First-principles data

* B substituting for Si in atomic layer 1 of the interface between amorphous Ti₀.₅₀Si₀.₅₀ and Si (site 3, coordinated by 4 Ti and 2 Si, sample 7): r2SCAN (our DFT code, on VASP's structure, k points: 4) segregation energy from the bulk -0.24 eV, shift of the electron barrier 0.09 eV